We ran DFT-PBE on monoclinic zirconium titanate (C2/m, monoclinic) and found that its shortest interatomic distance is 1.940 angstrom.